| Compound | Symmetry | Theory | Result | experiment |
|---|---|---|---|---|
| tetragonal ordered Mg₀.₅Hg₀.₅S | P-4m2, tetragonal | r²SCAN | highest lattice vibrational frequency 382 cm^-1; maximum ωLO(Γ) 382 cm^-1; average phonon frequency 196 cm^-1; Debye temperature from the mean lattice vibrational frequency 377 K; maximum phonon gap 21 cm^-1; zero-point energy (ZPE) 36.5 meV atom⁻¹ | - |
| CdGeAsP | I212121 | r²SCAN | highest lattice vibrational frequency 367 cm^-1; maximum ωLO(Γ) 367 cm^-1; average phonon frequency 188 cm^-1; Debye temperature from the mean lattice vibrational frequency 361 K; maximum phonon gap 27 cm^-1; zero-point energy (ZPE) 35.0 meV atom⁻¹ | - |
| triclinic ZnVSF₅ | P-1, triclinic | r2SCAN+U | highest lattice vibrational frequency 699 cm^-1; maximum ωLO(Γ) 698 cm^-1; average phonon frequency 275 cm^-1; Debye temperature from the mean lattice vibrational frequency 527 K; maximum phonon gap 6 cm^-1; zero-point energy (ZPE) 51.1 meV atom⁻¹ | - |
| triclinic Nd₂MoO₄(SeO₃)₂ | P-1, triclinic | r²SCAN | highest lattice vibrational frequency 953 cm^-1; maximum ωLO(Γ) 950 cm^-1; average phonon frequency 356 cm^-1; Debye temperature from the mean lattice vibrational frequency 683 K; maximum phonon gap 71 cm^-1; zero-point energy (ZPE) 66.2 meV atom⁻¹ | - |
| monoclinic MgNb₂O₆ | P2₁/c, monoclinic | r²SCAN | highest lattice vibrational frequency 876 cm^-1; maximum ωLO(Γ) 876 cm^-1; average phonon frequency 392 cm^-1; Debye temperature from the mean lattice vibrational frequency 751 K; maximum phonon gap 33 cm^-1; zero-point energy (ZPE) 72.8 meV atom⁻¹ | - |
| rhombohedral La₃O₃S | R-3, rhombohedral | r²SCAN | highest lattice vibrational frequency 499 cm^-1; maximum ωLO(Γ) 494 cm^-1; average phonon frequency 230 cm^-1; Debye temperature from the mean lattice vibrational frequency 442 K; maximum phonon gap 0 cm^-1; zero-point energy (ZPE) 42.8 meV atom⁻¹ | - |
| ZrO2 | Pca21 | r²SCAN | highest lattice vibrational frequency 792 cm^-1; maximum ωLO(Γ) 792 cm^-1; average phonon frequency 373 cm^-1; Debye temperature from the mean lattice vibrational frequency 715 K; maximum phonon gap 0 cm^-1; zero-point energy (ZPE) 69.3 meV atom⁻¹ | ZrO2 (fluorite, Fm-3m): zone-centre LO phonon 680 cm⁻¹ |
| half-Heusler LiMgBi | - | r2SCAN+rVV10 | highest lattice vibrational frequency 339 cm^-1; maximum ωLO(Γ) 279 cm^-1; average phonon frequency 179 cm^-1; Debye temperature from the mean lattice vibrational frequency 343 K; maximum phonon gap 91 cm^-1; zero-point energy (ZPE) 33.3 meV atom⁻¹ | - |
| tetragonal HfFe₄Al₈ | I4/mmm, tetragonal | r²SCAN | highest lattice vibrational frequency 460 cm^-1; average phonon frequency 258 cm^-1; Debye temperature from the mean lattice vibrational frequency 495 K; maximum phonon gap 18 cm^-1; zero-point energy (ZPE) 48.0 meV atom⁻¹; constant-volume specific heat (Cv, 298 K) 0.457 J/(g K) | - |
| Zr5Ir3 | P63/mcm | r²SCAN | highest lattice vibrational frequency 284 cm^-1; average phonon frequency 130 cm^-1; Debye temperature from the mean lattice vibrational frequency 250 K; maximum phonon gap 0 cm^-1; zero-point energy (ZPE) 24.2 meV atom⁻¹; constant-volume specific heat (Cv, 298 K) 0.186 J/(g K) | - |
| rhombohedral Lu₃AlO₆ | R-3, rhombohedral | r²SCAN | highest lattice vibrational frequency 678 cm^-1; maximum ωLO(Γ) 676 cm^-1; average phonon frequency 352 cm^-1; Debye temperature from the mean lattice vibrational frequency 675 K; maximum phonon gap 57 cm^-1; zero-point energy (ZPE) 65.4 meV atom⁻¹ | - |
| rhombohedral Ba₂PrSbO₆ | R-3, rhombohedral | r²SCAN | highest lattice vibrational frequency 735 cm^-1; average phonon frequency 282 cm^-1; Debye temperature from the mean lattice vibrational frequency 541 K; maximum phonon gap 96 cm^-1; zero-point energy (ZPE) 52.5 meV atom⁻¹; constant-volume specific heat (Cv, 298 K) 0.326 J/(g K) | - |